Formula & Case & Theory & Result \\
\hline
reaction CHCHCHCHCC* + O* → CCHCHCHCC* + OH* on the Cu(111) surface & - & rev-vdW-DF2 & transition-state C–H bond length for the bond being broken 1.36 Å; hydrogen-oxygen distance in the activated complex (bond being formed) 1.31 Å; magnitude of the TS imaginary frequency with the slab atoms held fixed 1530 1/cm; q$_{ads}$(TS), net Bader charge -1.66 e; zero-point energy correction to the forward activation energy -0.15 eV \\
reaction RhCp(CO)2* → Rh(cyclo[CCHCHCHCH])(CO)2* + H* on Rh(111) precovered with 12.7 H per nm² & 1.57 nm² cell & rev-vdW-DF2 & transition-state C–H bond length for the bond being broken 1.52 Å; magnitude of the TS imaginary frequency with the slab atoms held fixed 686 1/cm; q$_{ads}$(TS), net Bader charge -0.05 e; zero-point energy correction to the forward activation energy -0.19 eV \\
the reaction CH2CHC(C)O* → CHCHC(C)O* + H* on Mo(321) & - & rev-vdW-DF2 & transition-state C–H bond length for the bond being broken 1.49 Å; magnitude of the TS imaginary frequency with the slab atoms held fixed 898 1/cm; q$_{ads}$(TS), net Bader charge -2.25 e; zero-point energy correction to the forward activation energy -0.18 eV \\
decomposition of surface-bound CH$_{3}$C(CH)CH$_{3}$ to surface-bound CH$_{3}$C(C)CH$_{3}$ and hydrogen adatom on Ru(0001) & - & rev-vdW-DF2 & transition-state C–H bond length for the bond being broken 1.53 Å; magnitude of the TS imaginary frequency with the slab atoms held fixed 745 1/cm; q$_{ads}$(TS), net Bader charge -0.46 e; zero-point energy correction to the forward activation energy -0.09 eV \\